Calculated properties

r2SCAN meta-GGA gives a neutral platinum antisite on the gallium site in Sr3PtGa3Ge2 (P31m) (27 atoms per supercell) a near-Fermi-level density of states (DOS, window half-width ≈ 0.4 eV) of 0.422 states/eV per atom.
r2SCAN meta-GGA predicts that Co5Cu3 (Fmm2) has a near-Fermi-level density of states (DOS, window half-width ≈ 0.4 eV) of 0.757 states/eV per atom, a spin polarization near EF of -63.24 % and a largest local magnetic moment (spin contribution) of 1.943 Bohr magnetons.
HSE06 hybrid DFT predicts that TaPt4 (C2/m) has a near-Fermi-level density of states (DOS, window half-width ≈ 0.4 eV) of 0.726 states/eV per atom.
DFT (PBEsol) gives a neutral Ge vacancy (site 2 of 2) in La8Ge5Sb (I-4) (28-atom cell) a near-Fermi-level density of states (DOS, window half-width ≈ 0.4 eV) of 0.813 states/eV per atom.
HSE06 hybrid DFT predicts that Y10Sn3As3 (P-62m) has a near-Fermi-level density of states (DOS, window half-width ≈ 0.4 eV) of 0.544 states/eV per atom.
DFT (PBEsol) predicts that a neutral niobium antisite on the zirconium site (site 3 of 3) in Zr6NbMoC8 (C2/m) (48 atoms per supercell) has a near-Fermi-level density of states (DOS, window half-width ≈ 0.4 eV) of 0.267 states/eV per atom.
r2SCAN meta-GGA gives a zirconium dopant on a gold site in NbAu2 (P6/mmm) (with 3.12% zirconium) a near-Fermi-level density of states (DOS, window half-width ≈ 0.4 eV) of 0.464 states/eV per atom.
OFR2 gives a chromium dopant on an aluminum site in Pt3Al (Pm-3m) (substitution level 1/8) a near-Fermi-level density of states (DOS, window half-width ≈ 0.4 eV) of 0.684 states/eV per atom, a spin polarization near EF of 15.03 %, a net spin magnetic moment per cell of 2.84 Bohr magnetons and a largest local magnetic moment (spin contribution) of 2.824 Bohr magnetons.
DFT (PBEsol) predicts that neutral interstitial hydrogen in MnAu9Ag2 (P4/mmm) (24 atoms per supercell) (remark: not the ground state) has a near-Fermi-level density of states (DOS, window half-width ≈ 0.4 eV) of 0.337 states/eV per atom, a spin polarization near EF of -19.40 %, a net spin magnetic moment per cell of 8.807 Bohr magnetons and a largest local magnetic moment (spin contribution) of 4.140 Bohr magnetons.
HSE06 hybrid DFT predicts that CaPt2 (P6_3/mmc) has a near-Fermi-level density of states (DOS, window half-width ≈ 0.4 eV) of 0.374 states/eV per atom.
HISS gives Sc2AsTe (R-3m) a near-Fermi-level density of states (DOS, window half-width ≈ 0.4 eV) of 0.354 states/eV per atom.
PBEsol+SOC gives Sr substituting for U in UCu2Si2 (I4/mmm) (1 in 5) a near-Fermi-level density of states (DOS, window half-width ≈ 0.4 eV) of 1.039 states/eV per atom, a net spin magnetic moment per cell of 7.427 Bohr magnetons, a largest local magnetic moment (spin contribution) of 1.676 Bohr magnetons and a largest single-atom μ_orb (magnitude) of 2.343 Bohr magnetons.
HSE06 hybrid DFT predicts that ScTa6Nb2 (Immm) has a near-Fermi-level density of states (DOS, window half-width ≈ 0.4 eV) of 1.088 states/eV per atom and an enthalpy of mixing ΔH_mix from the I4/mmm end members ScNb8 and ScTa8 of 5.705 meV/atom.
HISS predicts that a neutral indium antisite on the arsenic site in In3As2Sb (P-3m1) (24 atoms per supercell) has a near-Fermi-level density of states (DOS, window half-width ≈ 0.4 eV) of 0.375 states/eV per atom.
r2SCAN meta-GGA gives a neutral missing titanium atom in TiTaSb (I4/mmm) (30 atoms per supercell) a near-Fermi-level density of states (DOS, window half-width ≈ 0.4 eV) of 0.618 states/eV per atom.
HSE06 hybrid DFT gives a lead dopant on a magnesium site in MgY3O (R-3m) (substitution level 1/7) a near-Fermi-level density of states (DOS, window half-width ≈ 0.4 eV) of 0.453 states/eV per atom.
r2SCAN meta-GGA gives W3Pt (Pm-3n) a near-Fermi-level density of states (DOS, window half-width ≈ 0.4 eV) of 0.840 states/eV per atom.
r2SCAN meta-GGA predicts that a hafnium dopant on an yttrium site (site 3 of 3) in Mg4Y5Ag (P4/mmm) (substitution level 1/20) has a near-Fermi-level density of states (DOS, window half-width ≈ 0.4 eV) of 0.940 states/eV per atom.
rev-vdW-DF2 gives rock-salt LaSe a near-Fermi-level density of states (DOS, window half-width ≈ 0.4 eV) of 0.598 states/eV per atom.
DFT (PBEsol) gives a neutral C vacancy (next to 1 V and 5 Zr) in Zr3V2C5 (C2/m) (30-atom cell) a near-Fermi-level density of states (DOS, window half-width ≈ 0.4 eV) of 0.373 states/eV per atom.
r2SCAN meta-GGA gives a neutral missing oxygen atom (5-fold site) in Mg6GaO8 (Fm-3m) (30 atoms per supercell) a near-Fermi-level density of states (DOS, window half-width ≈ 0.4 eV) of 0.000 states/eV per atom.
r2SCAN meta-GGA gives Co3RhPt2Al8 (Cm) a near-Fermi-level density of states (DOS, window half-width ≈ 0.4 eV) of 0.370 states/eV per atom and an enthalpy of mixing ΔH_mix from the R-3m end members Co2PtAl4 and Rh2PtAl4 of 4.266 meV/atom.
optB88-vdW predicts that a niobium dopant on a titanium site in Zr2TiGa2 (C2/m) (substitution level 1/7) has a near-Fermi-level density of states (DOS, window half-width ≈ 0.4 eV) of 0.950 states/eV per atom.
HISS predicts that Au3Ag2BiIn2 (Fmmm) has a near-Fermi-level density of states (DOS, window half-width ≈ 0.4 eV) of 0.249 states/eV per atom.